At the PBEsol level, ordered ZnS0.6Te0.4 (space group I-4m2) shows a C33 of 84.53 GPa, a C44 of 37.77 GPa, a VRH Poisson's ratio of 0.307, a v_L (polycrystal) of 4.542 km s⁻¹, a transverse elastic wave velocity in the polycrystal of 2.398 km s⁻¹ and a Debye temperature (elastic) of 283.0 K. At the PBEsol level, Ti3Cu2 (space group I4/mmm) shows a C33 of 172.2 GPa, a C44 of 87.74 GPa, a Drude ħω_p (rms average over x, y and z) of 4.018 eV, a Drude ħω_p (ab-plane component) of 4.461 eV, an orientation-averaged ρλ product of 9.134 10⁻¹⁶ Ω m² and an in-plane ρλ product of 7.268 10⁻¹⁶ Ω m². At the HSE06+D3(BJ) level, HfSnS2Te2 (space group P3m1) shows a C33 of 46.25 GPa, a C44 of 10.14 GPa and a VRH Poisson's ratio of 0.282. According to rev-vdW-DF2, YOsGe3 (space group I4mm) has a C33 of 156.4 GPa, a C44 of 29.04 GPa, a VRH Poisson's ratio of 0.336, a v_L (polycrystal) of 4.281 km s⁻¹, a transverse elastic wave velocity in the polycrystal of 2.128 km s⁻¹ and a Debye temperature (elastic) of 262.9 K. According to r2SCAN, SrMg2Bi2 (space group P-3m1) has a C33 of 66.35 GPa, a C44 of 27.21 GPa, a VRH Poisson's ratio of 0.217, a v_L (polycrystal) of 3.531 km s⁻¹, a transverse elastic wave velocity in the polycrystal of 2.122 km s⁻¹ and a Debye temperature (elastic) of 220.1 K. According to PBEsol, Zr4GaSi (space group I422) has a C33 of 226.4 GPa, a C44 of 101.1 GPa, a VRH Poisson's ratio of 0.240, a v_L (polycrystal) of 5.861 km s⁻¹, a transverse elastic wave velocity in the polycrystal of 3.426 km s⁻¹ and a Debye temperature (elastic) of 421.9 K. At the PBEsol level, LuYPd4Al2 (space group P-6m2) shows a C33 of 170.2 GPa, a C44 of 40.51 GPa, a VRH Poisson's ratio of 0.344, a v_L (polycrystal) of 4.540 km s⁻¹, a transverse elastic wave velocity in the polycrystal of 2.213 km s⁻¹ and a Debye temperature (elastic) of 282.7 K. According to PBEsol, ordered Ta0.2Nb0.8 (space group I4/mmm) has a C33 of 273.0 GPa, a C44 of 23.81 GPa, a Drude ħω_p (rms average over x, y and z) of 8.480 eV, a Drude ħω_p (ab-plane component) of 8.614 eV, an intraband plasma frequency ω_p (E ∥ c) of 8.208 eV and an orientation-averaged ρλ product of 4.268 10⁻¹⁶ Ω m². According to PBEsol, CaPdZnGa2 (space group I-4m2) has a C33 of 116.5 GPa, a C44 of 26.84 GPa, a Drude ħω_p (rms average over x, y and z) of 6.280 eV, a Drude ħω_p (ab-plane component) of 6.231 eV, an intraband plasma frequency ω_p (E ∥ c) of 6.377 eV and an orientation-averaged ρλ product of 9.906 10⁻¹⁶ Ω m². According to LDA, BeCN2 (space group I-4m2) has a C33 of 500.7 GPa, a C44 of 4.45 GPa and a VRH Poisson's ratio of 0.383. At the PBEsol level, CaCo2SiSb (space group I4mm) shows a C33 of 138.6 GPa, a C44 of 69.19 GPa, a VRH Poisson's ratio of 0.258, a v_L (polycrystal) of 5.407 km s⁻¹, a transverse elastic wave velocity in the polycrystal of 3.089 km s⁻¹ and a Debye temperature (elastic) of 400.0 K. At the PBEsol level, Ni3In2Ag (space group P6/mmm) shows a C33 of 222.9 GPa, a C44 of 41.11 GPa, a Drude ħω_p (rms average over x, y and z) of 5.029 eV, a Drude ħω_p (ab-plane component) of 4.150 eV, an intraband plasma frequency ω_p (E ∥ c) of 6.435 eV and an orientation-averaged ρλ product of 9.471 10⁻¹⁶ Ω m². At the PBEsol level, Sc3Pd2Al3Si (space group P-62m) shows a C33 of 146.6 GPa, a C44 of 68.65 GPa, a VRH Poisson's ratio of 0.273, a v_L (polycrystal) of 6.220 km s⁻¹, a transverse elastic wave velocity in the polycrystal of 3.478 km s⁻¹ and a Debye temperature (elastic) of 446.4 K. According to PBEsol, Mo2W5 (space group R-3m) has a C33 of 485.4 GPa, a C44 of 155.7 GPa, a VRH Poisson's ratio of 0.297, a v_L (polycrystal) of 5.463 km s⁻¹, a transverse elastic wave velocity in the polycrystal of 2.938 km s⁻¹ and a Debye temperature (elastic) of 390.8 K. According to PBEsol, In4GaAsBi4 (space group R3m) has a C33 of 69.01 GPa, a C44 of 14.60 GPa, a VRH Poisson's ratio of 0.323, a v_L (polycrystal) of 2.962 km s⁻¹, a transverse elastic wave velocity in the polycrystal of 1.514 km s⁻¹ and a Debye temperature (elastic) of 154.9 K. At the PBEsol level, ordered Mg0.5Cd0.25Zn0.25O (space group P-4m2) shows a C33 of 139.2 GPa, a C44 of 52.08 GPa, a VRH Poisson's ratio of 0.372, a v_L (polycrystal) of 5.986 km s⁻¹, a transverse elastic wave velocity in the polycrystal of 2.698 km s⁻¹ and a Debye temperature (elastic) of 386.8 K. At the rVV10 level, Sn3TeSe8 (space group R-3m) shows a C33 of 31.57 GPa, a C44 of 8.37 GPa and a VRH Poisson's ratio of 0.292. According to BEEF-vdW, Ge3Si2C (space group I-4m2) has a C33 of 158.4 GPa, a C44 of 76.22 GPa, a VRH Poisson's ratio of 0.201, a calculated Vickers hardness (empirical relation) of 9.705 GPa, a v_L (polycrystal) of 6.362 km s⁻¹ and a transverse elastic wave velocity in the polycrystal of 3.892 km s⁻¹. At the PBEsol level, LuWN3 (space group R3c) shows a C33 of 210.9 GPa, a C44 of 32.14 GPa, a VRH Poisson's ratio of 0.390, a v_L (polycrystal) of 4.751 km s⁻¹, a transverse elastic wave velocity in the polycrystal of 2.016 km s⁻¹ and a Debye temperature (elastic) of 297.8 K. According to HSE06, SrHfSb (space group I4/mmm) has a C33 of 47.84 GPa, a C44 of 32.47 GPa, a VRH Poisson's ratio of 0.223, a v_L (polycrystal) of 3.428 km s⁻¹, a transverse elastic wave velocity in the polycrystal of 2.046 km s⁻¹ and a Debye temperature (elastic) of 218.3 K. According to PBEsol, Ti2Rh4Ni2B (space group I4/mmm) has a C33 of 344.5 GPa, a C44 of 93.67 GPa, a VRH Poisson's ratio of 0.323, a v_L (polycrystal) of 6.280 km s⁻¹, a transverse elastic wave velocity in the polycrystal of 3.210 km s⁻¹ and a Debye temperature (elastic) of 462.1 K. According to PBEsol, LiGeNO (space group R3m) has a C33 of 150.8 GPa, a C44 of 34.66 GPa, a VRH Poisson's ratio of 0.258, a v_L (polycrystal) of 6.635 km s⁻¹, a transverse elastic wave velocity in the polycrystal of 3.792 km s⁻¹ and a Debye temperature (elastic) of 568.8 K. According to PBEsol, ScAl5N6 (space group P-4m2) has a C33 of 266.6 GPa, a C44 of 95.79 GPa, a VRH Poisson's ratio of 0.306, a v_L (polycrystal) of 9.586 km s⁻¹, a transverse elastic wave velocity in the polycrystal of 5.066 km s⁻¹ and a Debye temperature (elastic) of 756.7 K. According to HSE06, SrPdAuSi2 (space group I-4m2) has a C33 of 166.0 GPa, a C44 of 55.74 GPa, a VRH Poisson's ratio of 0.301, a v_L (polycrystal) of 4.533 km s⁻¹, a transverse elastic wave velocity in the polycrystal of 2.417 km s⁻¹ and a Debye temperature (elastic) of 300.7 K. At the PBEsol level, ordered Mg0.5Zn0.5Zr2 (space group P4/mmm) shows a C33 of 98.10 GPa, a C44 of 49.71 GPa, a Drude ħω_p (rms average over x, y and z) of 3.266 eV, a Drude ħω_p (ab-plane component) of 3.534 eV, an intraband plasma frequency ω_p (E ∥ c) of 2.653 eV and an orientation-averaged ρλ product of 13.81 10⁻¹⁶ Ω m². At the PBEsol level, Pd9Mg2Cd (space group P-3m1) shows a C33 of 250.3 GPa, a C44 of 40.07 GPa, a VRH Poisson's ratio of 0.366, a v_L (polycrystal) of 4.623 km s⁻¹, a transverse elastic wave velocity in the polycrystal of 2.127 km s⁻¹ and a Debye temperature (elastic) of 288.7 K. At the HSEsol level, Ti3Pt2Al (space group P4/mmm) shows a C33 of 293.5 GPa, a C44 of 124.2 GPa, a VRH Poisson's ratio of 0.308, a v_L (polycrystal) of 5.356 km s⁻¹, a transverse elastic wave velocity in the polycrystal of 2.820 km s⁻¹ and a Debye temperature (elastic) of 380.0 K. At the PBEsol level, Ti2FeH2 (space group I4/mmm) shows a C33 of 306.5 GPa, a C44 of 79.20 GPa, a VRH Poisson's ratio of 0.298, a v_L (polycrystal) of 7.269 km s⁻¹, a transverse elastic wave velocity in the polycrystal of 3.901 km s⁻¹ and a Debye temperature (elastic) of 619.6 K. According to rev-vdW-DF2, GaBNAs (space group P-6m2) has a C33 of 23.67 GPa, a C44 of 5.90 GPa and a VRH Poisson's ratio of 0.252. At the optB88-vdW level, ZrSn3SSe7 (space group P3m1) shows a C33 of 29.55 GPa, a C44 of 8.99 GPa and a VRH Poisson's ratio of 0.256. According to PBEsol, Hf2V3Rh (space group R-3m) has a C33 of 286.7 GPa, a C44 of 79.17 GPa, a Drude ħω_p (rms average over x, y and z) of 2.990 eV, a Drude ħω_p (ab-plane component) of 2.849 eV, an intraband plasma frequency ω_p (E ∥ c) of 3.254 eV and an orientation-averaged ρλ product of 18.21 10⁻¹⁶ Ω m². According to PBEsol, Hf4IrAu (space group P4/mmm) has a C33 of 192.4 GPa, a C44 of 91.13 GPa, a VRH Poisson's ratio of 0.332, a v_L (polycrystal) of 3.866 km s⁻¹, a transverse elastic wave velocity in the polycrystal of 1.938 km s⁻¹ and a Debye temperature (elastic) of 242.2 K.